DFT results

* MoIr (P4/mmm): HSE06 hybrid DFT (remark: without LO-TO splitting) maximum zone-center phonon frequency (no LO-TO splitting) 166 cm-1
* tetragonal Ti5Ru4Al (P4/mmm): GGA-PBEsol (remark: without LO-TO splitting) maximum zone-center phonon frequency (no LO-TO splitting) 366 cm-1